Computed values

Compound & Symmetry & Case & Method & Remark & Result \\
\hline
AuCu7 & Fm-3m & - & GFN1-xTB (tight binding) & - & volume 15 Å³ per atom \\
CoMnGe & #107 & - & DFT-PBEsol & doubtful & bulk modulus 164 GPa \\
InFeHf$_2$ & #123 & - & DFT (LDA) & doubtful: it relaxed to a cell whose proportions differ from the given one's by over 8% & reflectance at 589 nm 50.02 %; refractive index at 589 nm 3.591; extinction coefficient at 589 nm 2.768; refractive index at 193 nm 1.517; extinction coefficient at 193 nm 2.260 \\
CoPt3Ni4 & Imm2 & +2% biaxial strain in the (100) plane, other dimensions held & DFT-PBEsol & - & density of states within about 0.2 eV of the Fermi level 1.341 states/eV per atom; spin polarisation near the Fermi level -66.28 %; largest spin moment on one atom 1.950 μB; energy relative to the unstrained cell 15.57 meV/atom; mean in-plane stress, positive in tension 9.696 GPa \\
NbAg4 & C2/m & on the lattice of VAg4 & DFT-HSE06 & - & density of states within about 0.4 eV of the Fermi level 0.629 states/eV per atom \\
trifluoroiodomethane & #36 & - & r2SCAN+D3(BJ) & - & calculated smallest direct gap 3.528 eV \\
ZrAl$_4$GeS$_{10}$ & #38 & +1% equibiaxial strain in (100), other strain components zero & DFT-HSE06 & - & calculated smallest direct gap 1.608 eV \\
double perovskite YBa$_2$SbO$_6$ & - & +6.75% [110]/[001] shear strain & mBJ & doubtful & hole mass (harmonic mean over directions) 1.814 m_e \\